clean Cu(111) compared with amorphous SiO$_{2}$ with an OH density of 4.1 nm⁻², initial uptake of tetrakis(dimethylamido)hafnium after the inhibitor benzotriazole (100 Pa; a layer with a one-molecule gap in each cell wherever it stays), precursor gas at 10 Pa / transition-state theory on r2SCAN+rVV10 (no better than guessing on published processes) (remark: this method missed its lab check on sticking probabilities; first steps on ideal surfaces, not a film's selectivity; one patch of a glass that a learned potential made; the limits are for a further step that takes 1 s or no time; the slab has a lower form; this approach missed its lab check on selectivity; uptake on Cu(111) may be too high; uptake on SiO2 may be too low) / lower bound on the uptake rate on Cu(111) relative to that on SiO$_{2}$ at 250 °C, as log10 -18.3 / lower bound on the uptake rate on Cu(111) relative to that on SiO$_{2}$ at 350 °C, as log10 -16.8 / orders of magnitude by which uptake on Cu(111) is faster than on SiO$_{2}$ at 250 °C, upper limit -15.2 / orders of magnitude by which uptake on Cu(111) is faster than on SiO$_{2}$ at 350 °C, upper limit -13.0